{"formula": "heavily thallium-doped Si3Ge (P-4m2) with 4.17% silicon-site substitution (1.5×10²¹ cm⁻³)", "case": "ordered alloy, periodic array of neutral dopants, site beside 2 Si and 2 Ge, at the undoped r2SCAN lattice, site symmetry mm2, no spin-orbit coupling", "xc": "TASK on r2SCAN geometries", "remark": "not checked against measurements; another form is close in energy, and other methods may prefer it", "E_C at 0.33 of ΓZ minus E_CBM (undoped host) [eV]": 0.254, "change on doping of the conduction-band valley energy at 0.33 from Γ to Z relative to E_C [eV]": -0.004}
{"formula": "Si3Ge (P-4m2) with Zn on 2.08% of the Si sites (7.5×10²⁰ cm⁻³)", "case": "ordered alloy, periodic array of neutral dopants, site beside 2 Si and 2 Ge, at the undoped r2SCAN lattice, site symmetry mm2, no spin-orbit coupling", "xc": "TASK on r2SCAN geometries", "remark": "not checked against measurements; another form is close in energy, and other methods may prefer it", "E_C at 0.33 of ΓZ minus E_CBM (undoped host) [eV]": 0.254, "change on doping of the conduction-band valley energy at 0.33 from Γ to Z relative to E_C [eV]": 0.007}